DFT results

We ran r2SCAN+D3(BJ) on SnCGeSi5 [Pmm2, no. 25] (+2.25% [001]/[010] shear strain) and found that its calculated bandgap energy is 0.00 eV.